Relaxed structures from a DFT study of an ordered monolayer of the phosphonic acid C8H19O3P (R-PO(OH)2 → RPO3H* + ½ H2, R = octyl) on bare β-Mo2N(001); 3.69 molecules per nm², 2 per cell

They can include metastable forms, forms that only their symmetry keeps from distorting, and reference structures, such as a clean host or a free molecule. Many lattices were held, and may come from another functional. Learned potentials proposed many of the starting structures, and made any amorphous part.

A slab (16 C, 36 H, 24 Mo, 12 N, 6 O and 2 P atoms), relaxed in rev-vdW-DF2 with the first 18 atoms held:
96
Lattice="-3.0036 9.0108 0 -6.0072 0 0 0 0 42" pbc="T T F"
Mo -3.004 0 1
Mo -6.007 3.004 1
Mo -3.004 6.007 1
N -1.502 1.502 1.11
N -4.505 4.505 1.11
N -7.509 7.509 1.11
Mo 0 0 1.221
Mo -3.004 3.004 1.221
Mo -6.007 6.007 1.221
Mo -4.505 1.502 2.975
Mo -1.502 4.505 2.975
Mo -4.505 7.509 2.975
N -3.004 0 3.085
N -6.007 3.004 3.085
N -3.004 6.007 3.085
Mo -1.502 1.502 3.196
Mo -4.505 4.505 3.196
Mo -7.509 7.509 3.196
Mo -0.019 0.008 5.049
N -4.507 7.514 5.029
N -4.509 1.517 5.06
Mo -3.016 3.025 5.126
N -7.502 4.495 5.105
Mo -5.976 5.999 5.128
Mo -2.983 0.002 5.283
Mo -3.008 6.003 5.292
Mo -6.008 3.013 5.37
Mo -7.48 7.546 6.904
N -6.011 0.034 7.094
Mo -4.314 1.487 7.108
Mo -1.472 1.575 7.065
Mo -4.617 4.356 7.106
Mo -4.469 7.418 7.097
Mo -1.726 4.565 7.172
N -6.031 5.97 7.206
N -2.998 3.014 7.855
H -2.982 2.988 8.892
O -5.374 3.76 9.042
O -7.572 7.717 9.117
O -4.595 1.305 9.236
O -1.073 1.791 9.161
O -2.17 5.275 9.217
O -4.06 7.097 9.161
H -7.702 8.728 9.308
P -5.715 2.354 9.605
P -2.682 6.642 9.652
H -3.792 3.58 11.247
H -6.52 7.398 11.29
C -5.679 2.526 11.403
C -2.613 6.853 11.44
H -3.122 7.818 11.626
H -6.358 3.361 11.653
H -3.633 1.898 11.756
H -6.098 1.612 11.86
C -4.25 2.806 11.893
H -3.237 6.074 11.913
C -7.19 6.889 12.006
H -6.797 5.86 12.103
H -5.133 8.396 13.045
H -2.236 4.171 13.072
H -7.619 8.606 13.24
C -4.182 3.275 13.346
C -7.121 7.621 13.348
H -4.77 4.208 13.454
H -2.187 2.567 13.806
C -2.747 3.523 13.811
C -5.69 7.85 13.832
H -4.669 2.532 14.01
H -5.173 6.877 13.952
H -7.7 7.073 14.116
H -0.669 0.516 14.801
H -6.705 5.05 14.878
H -3.165 0.577 15.026
C -5.615 8.635 15.142
C -2.649 4.17 15.192
H -3.21 5.126 15.183
C -7.219 4.434 15.64
C -4.185 8.938 15.589
H -6.663 3.477 15.677
H -3.616 7.99 15.675
H -3.158 3.53 15.94
H -6.14 8.075 15.938
H -5.176 1.628 16.562
H -5.136 5.987 16.712
H -1.695 1.615 16.836
C -1.104 0.683 16.916
C -7.124 5.129 16.999
H -7.668 6.092 16.95
C -5.677 1.014 17.329
C -5.682 5.371 17.446
H -5.08 0.095 17.455
H -5.135 4.419 17.548
H -1.591 0.081 17.705
H -1.645 4.521 17.757
H -5.644 1.57 18.279
H -5.638 5.889 18.417

A slab (16 C, 36 H, 24 Mo, 12 N, 6 O and 2 P atoms), relaxed in rev-vdW-DF2 with the first 18 atoms held:
96
Lattice="-3.0036 9.0108 0 -6.0072 0 0 0 0 42" pbc="T T F"
Mo -3.004 0 1
Mo -6.007 3.004 1
Mo -3.004 6.007 1
N -1.502 1.502 1.11
N -4.505 4.505 1.11
N -7.509 7.509 1.11
Mo 0 0 1.221
Mo -3.004 3.004 1.221
Mo -6.007 6.007 1.221
Mo -4.505 1.502 2.975
Mo -1.502 4.505 2.975
Mo -4.505 7.509 2.975
N -3.004 0 3.085
N -6.007 3.004 3.085
N -3.004 6.007 3.085
Mo -1.502 1.502 3.196
Mo -4.505 4.505 3.196
Mo -7.509 7.509 3.196
N -4.5 1.494 5.048
N -4.501 7.511 5.046
Mo -3.005 2.995 5.143
N -1.509 4.511 5.062
Mo -6 0.007 5.159
Mo -6.006 6.017 5.162
Mo -6.002 3.004 5.3
Mo -2.979 6.037 5.324
Mo -6.024 9.002 5.332
Mo -1.552 1.454 6.983
Mo -4.469 4.533 6.969
Mo -7.53 7.5 6.977
Mo -4.561 1.591 7.117
Mo -7.4 4.474 7.101
Mo -4.536 7.535 7.129
N -2.967 3.03 7.235
N -5.979 0.002 7.27
N -6.009 6.043 7.28
O -4.485 4.569 9.105
O -1.778 1.317 9.195
O -4.724 7.749 9.223
O -4.899 2.027 9.281
O -6.893 3.725 9.289
H -1.391 2.827 9.369
P -5.323 3.456 9.693
P -1.494 0.025 10.01
H -5.481 0.809 10.083
O -6.022 0.112 10.597
H -5.97 5.679 11.042
H -6.575 8.785 11.098
C -5.323 3.625 11.474
C -5.548 8.959 11.467
H -2.613 2.091 11.779
H -4.279 3.463 11.785
H -5.919 2.806 11.914
C -5.841 5.016 11.916
H -5.25 8.045 12.012
H -1.941 4.545 12.073
C -2.497 1.174 12.386
H -5.066 5.496 12.537
H -7.837 6.986 12.453
C -7.141 4.948 12.716
H -4.571 0.989 12.936
H -1.503 1.242 12.869
C -7.555 6.308 13.28
C -3.599 1.119 13.448
H -7.015 4.229 13.551
H -3.662 3.267 13.735
H -3.583 5.795 13.799
H -6.677 6.77 13.774
H -3.466 0.212 14.067
H -3.303 8.297 14.129
C -2.689 6.223 14.291
C -3.666 2.351 14.353
H -5.801 2.161 14.625
C -3.059 7.564 14.924
H -2.754 2.413 14.976
H -2.418 5.507 15.091
C -4.907 2.363 15.249
H -5.169 4.507 15.262
H -5.118 7.087 15.356
H -8.183 7.975 15.453
H -1.781 0.557 15.861
C -4.23 7.458 15.901
H -4.851 1.526 15.972
C -5.116 3.68 15.997
H -1.243 3.445 16.219
H -4.234 3.896 16.631
C -4.568 8.776 16.596
H -4 6.687 16.66
H -6.74 5.848 16.815
C -6.381 3.694 16.857
H -0.722 0.113 17.216
H -5.447 8.675 17.252
H -6.32 2.889 17.612
C -6.631 5.033 17.551
H -7.548 5.008 18.16
H -5.794 5.3 18.216

A slab (16 C, 36 H, 24 Mo, 12 N, 6 O and 2 P atoms), relaxed in rev-vdW-DF2 with the first 18 atoms held:
96
Lattice="-3.0036 9.0108 0 -6.0072 0 0 0 0 42" pbc="T T F"
Mo -3.004 0 1
Mo -6.007 3.004 1
Mo -3.004 6.007 1
N -1.502 1.502 1.11
N -4.505 4.505 1.11
N -7.509 7.509 1.11
Mo 0 0 1.221
Mo -3.004 3.004 1.221
Mo -6.007 6.007 1.221
Mo -4.505 1.502 2.975
Mo -1.502 4.505 2.975
Mo -4.505 7.509 2.975
N -3.004 0 3.085
N -6.007 3.004 3.085
N -3.004 6.007 3.085
Mo -1.502 1.502 3.196
Mo -4.505 4.505 3.196
Mo -7.509 7.509 3.196
N -4.514 7.509 5.024
N -4.493 1.498 5.069
N -1.505 4.509 5.05
Mo -6.024 6.004 5.136
Mo -2.997 3.016 5.179
Mo -9.003 9.005 5.177
Mo -6.006 2.999 5.307
Mo -2.979 6.014 5.307
Mo -6.027 9.005 5.343
Mo -1.605 1.407 7.008
Mo -4.496 4.543 6.998
Mo -4.649 1.616 7.14
Mo -7.467 4.44 7.092
Mo -4.397 7.487 7.058
Mo -7.426 7.563 7.051
N -5.999 6.025 7.222
N -5.992 0.011 7.279
N -3.012 3.002 7.285
O -2.062 0.911 9.187
O -4.71 4.653 9.249
O -6.967 8.058 9.174
O -5.041 2.067 9.269
O -7.078 3.722 9.301
O -4.48 7.449 9.312
H -1.62 2.892 9.373
H -4.725 6.488 9.482
P -5.497 3.436 9.736
P -5.632 8.587 9.68
H -6.76 5.339 11.265
C -5.622 3.477 11.53
C -5.64 8.577 11.487
H -4.727 0.079 11.643
H -3.632 1.454 11.787
H -6.117 2.535 11.825
H -5.736 7.521 11.797
H -4.647 8.93 11.821
H -4.593 3.424 11.922
C -3.767 0.401 12.089
C -6.387 4.701 12.086
H -2.268 3.689 12.35
H -5.694 5.325 12.679
H -2.739 6.099 12.806
C -1.563 4.285 12.964
C -3.838 0.298 13.614
C -2.299 5.463 13.599
H -5.962 0.669 13.734
H -1.203 3.608 13.763
H -4.961 2.12 13.881
H -6.907 8.243 13.905
H -2.898 0.683 14.059
H -4.135 4.412 14.072
H -7.573 6.102 14.131
C -5.03 1.061 14.191
H -4.5 6.896 14.486
C -3.384 5.039 14.59
C -4.083 6.221 15.261
H -2.935 4.392 15.368
C -5.163 1.016 15.711
H -5.986 5.276 15.663
H -1.282 1.42 15.766
H -6.27 2.865 15.816
H -3.331 6.822 15.81
H -8.265 8.979 16.053
H -4.235 1.406 16.173
C -6.359 1.832 16.205
C -5.197 5.811 16.226
H -6.204 7.744 16.252
H -4.797 5.082 16.956
C -5.807 7.002 16.963
H -6.633 6.697 17.626
H -5.051 7.512 17.583
C -6.503 1.892 17.725
H -2.615 2.413 17.757
H -1.521 3.815 17.805
H -0.633 0.869 18.122
H -5.56 2.268 18.164
C -1.659 2.782 18.166
H -1.755 2.819 19.261

A slab (16 C, 36 H, 24 Mo, 12 N, 6 O and 2 P atoms), relaxed in rev-vdW-DF2 with the first 18 atoms held:
96
Lattice="-3.0036 9.0108 0 -6.0072 0 0 0 0 42" pbc="T T F"
Mo -3.004 0 1
Mo -6.007 3.004 1
Mo -3.004 6.007 1
N -1.502 1.502 1.11
N -4.505 4.505 1.11
N -7.509 7.509 1.11
Mo 0 0 1.221
Mo -3.004 3.004 1.221
Mo -6.007 6.007 1.221
Mo -4.505 1.502 2.975
Mo -1.502 4.505 2.975
Mo -4.505 7.509 2.975
N -3.004 0 3.085
N -6.007 3.004 3.085
N -3.004 6.007 3.085
Mo -1.502 1.502 3.196
Mo -4.505 4.505 3.196
Mo -7.509 7.509 3.196
N -4.504 1.499 5.046
N -7.501 4.493 5.036
N -4.514 7.517 5.071
Mo -0.008 0.021 5.167
Mo -3.009 2.982 5.152
Mo -6.01 6.015 5.171
Mo -3.001 0 5.335
Mo -6.039 2.972 5.337
Mo -2.997 5.998 5.294
Mo -4.531 4.491 6.981
Mo -7.504 7.511 6.963
Mo -4.507 1.474 7.138
Mo -1.481 1.552 7.06
Mo -1.545 4.565 7.073
Mo -4.416 7.421 7.106
N -3.015 3.009 7.239
N -6.031 6.03 7.296
N -3.015 9.002 7.267
O -3.371 6.864 9.084
O -4.678 1.512 9.228
O -1.213 2.01 9.244
O -4.511 4.535 9.162
O -1.942 4.74 9.371
H -1.88 3.742 9.535
P -3.412 5.442 9.678
H -3.289 8.252 9.947
P -5.992 1.467 10.016
O -0.265 0.012 10.595
H -5.203 3.32 11.179
H -5.706 5.507 11.424
C -5.716 2.409 11.528
C -3.537 5.61 11.463
H -5.071 7.156 11.518
H -1.579 3.446 11.805
H -2.732 6.286 11.8
H -3.348 4.619 11.913
C -4.921 6.128 11.893
H -4.983 1.818 12.105
H -2.27 1.094 12.158
C -6.924 2.782 12.389
C -1.752 1.638 12.97
H -6.551 3.399 13.228
H -7.156 5.544 13.385
C -5.071 6.087 13.415
H -1.089 0.899 13.461
H -3.409 2.931 13.476
H -6.881 7.275 13.622
H -4.704 5.107 13.783
H -4.202 0.564 13.862
C -6.506 6.273 13.904
H -4.41 6.846 13.876
C -2.766 2.183 13.979
C -3.66 1.136 14.641
H -2.224 2.743 14.767
H -5.279 2.508 15.067
H -3.033 0.399 15.18
H -2.599 5.164 15.379
C -6.641 6.064 15.413
H -0.141 0.188 15.491
C -4.669 1.758 15.61
H -2.616 6.914 15.615
H -6.122 5.125 15.692
C -2.079 5.99 15.902
H -6.106 6.872 15.95
C -5.599 0.743 16.275
H -4.123 2.321 16.393
H -1.214 2.132 16.728
H -7.995 9.002 16.812
C -0.587 1.385 17.242
H -4.192 4.901 17.4
C -2.195 5.783 17.412
H -1.259 0.636 17.691
H -1.666 4.852 17.691
H -4.178 6.657 17.668
C -3.643 5.719 17.896
H -7.671 6.601 17.934
H -6.071 1.9 18.064
H -3.704 5.554 18.982
